{"compound": "bare Al(111) substrate", "system": "ordered monolayer of the alkyne C12H5F17 (R-C≡CH → RCC* + ½ H2, R = 1H,1H,2H,2H-perfluorodecyl), 2.9 molecules per nm², 1 per cell", "method": "rev-vdW-DF2", "remark": "not checked against measurements; a thicker slab binds a little more weakly", "reaction energy per molecule relative to the uncoated surface and gas-phase molecules (negative = favorable) [eV]": -1.15, "monolayer formation energy per unit area from the uncoated surface and the gas (negative if favourable) [eV/nm²]": -3.4}
{"compound": "bare Rh(111) substrate", "system": "ordered monolayer of the amine C8H19N (R-NH2 → RNH2*, R = octyl), 4.02 molecules per nm², 1 per cell", "method": "r2SCAN+rVV10 on rev-vdW-DF2 geometries", "remark": "not checked against measurements", "reaction energy per molecule relative to the uncoated surface and gas-phase molecules (negative = favorable) [eV]": -1.89, "work function Φ of the uncoated substrate [eV]": 5.24}
{"compound": "pristine (0001) surface of hexagonal La2O3", "system": "ordered monolayer of the amine C6H7N (R-NH2 → RNH2*, R = phenyl), 2.99 molecules per nm², 2 per cell", "method": "rev-vdW-DF2", "remark": "not checked against measurements", "reaction energy per molecule relative to the uncoated surface and gas-phase molecules (negative = favorable) [eV]": -1.00, "monolayer formation energy per unit area from the uncoated surface and the gas (negative if favourable) [eV/nm²]": -3.0}
{"compound": "bare Co(0001) substrate", "system": "ordered monolayer of the phosphonic acid C18H39O3P (R-PO(OH)2 → RPO3H* + ½ H2, R = octadecyl), 3.81 molecules per nm², 1 per cell", "method": "BEEF-vdW on rev-vdW-DF2 geometries", "remark": "not checked against measurements", "reaction energy per molecule relative to the uncoated surface and gas-phase molecules (negative = favorable) [eV]": -1.91, "work function Φ of the uncoated substrate [eV]": 5.14}
{"compound": "bare CoSi2(111), ending in a Si-Co-Si trilayer", "system": "ordered monolayer of the thiol C8H18S (R-SH → RS* + ½ H2, R = octyl), 3.28 molecules per nm², 2 per cell", "method": "optB88-vdW on rev-vdW-DF2 geometries", "remark": "not checked against measurements", "reaction energy per molecule relative to the uncoated surface and gas-phase molecules (negative = favorable) [eV]": -2.19}
{"compound": "bare Au(111) substrate", "system": "ordered monolayer of the phosphonic acid C11H25O4P (R-PO(OH)2 → RPO3H* + ½ H2, R = 11-hydroxyundecyl), 3.92 molecules per nm², 2 per cell", "method": "r2SCAN+rVV10 on rev-vdW-DF2 geometries", "remark": "not checked against measurements; without the herringbone reconstruction", "reaction energy per molecule relative to the uncoated surface and gas-phase molecules (negative = favorable) [eV]": -1.47, "work function Φ of the uncoated substrate [eV]": 5.30}
{"compound": "clean NiAl(110)", "system": "ordered monolayer of the thiol C12H23F3S (R-SH → RS* + ½ H2, R = 12,12,12-trifluorododecyl), 2.89 molecules per nm², 1 per cell", "method": "r2SCAN+rVV10 on rev-vdW-DF2 geometries", "remark": "not checked against measurements", "reaction energy per molecule relative to the uncoated surface and gas-phase molecules (negative = favorable) [eV]": -2.34, "work function Φ of the uncoated substrate [eV]": 4.88}
{"compound": "clean RuAl(110)", "system": "ordered monolayer of the amine C4H11N (R-NH2 → RNH2*, R = butyl), 5.32 molecules per nm², 2 per cell", "method": "r2SCAN+rVV10 on rev-vdW-DF2 geometries", "remark": "not checked against measurements; r2SCAN+rVV10's magnetism here may be an artefact", "reaction energy per molecule relative to the uncoated surface and gas-phase molecules (negative = favorable) [eV]": -1.24, "work function Φ of the uncoated substrate [eV]": 4.81}